Computed values

PBEsol (partly with r²SCAN force constants) + T-matrix and Boltzmann transport run on cassiterite (stannic oxide), Ge-for-Sn substitution (Ge_Sn), uncharged defects, concentration 1×10^20 cm^-3 (remark: the same calculation in r2SCAN missed its lab check) finished: average phonon-defect scattering rate at 1.5 THz due to the mass difference only = 0.14 ns⁻¹, average phonon-defect scattering rate at 2 THz due to the mass difference only = 0.52 ns⁻¹, average phonon-defect scattering rate at 3 THz due to the mass difference only = 4.6 ns⁻¹, average phonon-defect scattering rate at 4 THz due to the mass difference only = 18 ns⁻¹, average phonon-defect scattering rate at 6 THz due to the mass difference only = 18 ns⁻¹, average phonon-defect scattering rate at 8 THz due to the mass difference only = 30 ns⁻¹
r²SCAN with HSE06 band edges + a hydrogenic model with r²SCAN's band mass run on wurtzite InN (space group P63mc), B on N's site, with chemical potentials relative to the elements of -2.55 eV for B and -0.2 eV for N (remark: an unsure finite-size correction; not checked against measurements) finished: formation energy at the VBM for charge state +1 = 3.53 eV, formation energy at the VBM for charge state 0 = 4.21 eV
BEEF-vdW on rev-vdW-DF2 geometries run on bare Co(0001), ordered monolayer of the sulfonic acid C4H10O3S (R-SO3H → RSO3* + ½ H2, R = butyl), 3.81 molecules per nm², 1 per cell (remark: not checked against measurements) finished: ΔE_rxn per molecule (vs uncoated surface + gas, negative if favourable) = -1.09 eV, Φ_bare = 5.14 eV
PBEsol on r²SCAN+rVV10 geometries run on unsupported c-HfO₂(111) film (P4̄3m, 8 cation layers), no adsorbates, symmetry imposed (remark: not checked against measurements; keeps its phase only while its symmetry is held) finished: γ_surf (mean of both faces) = 1.2 J m-2, E − E(bulk monoclinic P21/c) = 359.2 meV per cation, abs. face-to-face vacuum-level offset = 0.04 eV
HSE06-D3(BJ)//r²SCAN+rVV10 with a ωB97M-V cluster correction run on a-SiO₂ (4.1 OH/nm²), reaction O-H* + SiHCl3 → O-SiCl3* + H2 (first ligand exchange), calculated in a cell of 1.45 square nanometers (remark: r2SCAN+rVV10 missed its lab check on barriers; one patch of a glass that a learned potential made) finished: energy barrier relative to the adsorbed reactants = 1.44 eV, energy of the transition state with respect to the infinitely separated reactants = 0.68 eV, reverse barrier from the adsorbed products = 1.90 eV, overall barrier height including desorption, max(Ej − Ei) over all states i and later states j = 1.44 eV
r²SCAN+rVV10 run on layered hexagonal AlN doped with 27.1 cat% Sc, held flat, fully relaxed Al₃₅Sc₁₃N₄₈ supercell, one special quasi-random structure finished: volume per cation site = 21.34 Å³, c/a = 1.250
CCSD(T)//ωB97X-D3(BJ) run on gas-phase ligand exchange between SiCl₄ and SiH₄ to form SiHCl₃ and SiH₃Cl (remark: not checked against measurements) finished: enthalpic barrier at 298 K from infinitely separated reactants along the singlet reaction path = 196.2 kJ mol⁻¹
r²SCAN with semicore states run on amorphous Ga-Zn oxide (Ga:Zn = 5:1), Ga atom (bonded to 4 O at 1.81 to 1.89 Å), defect-free, quenched sample 1 (remark: such values missed their lab check; a learned potential made the glass) finished: C_Q (e²qQ/h) of ⁷¹Ga = 24.5 MHz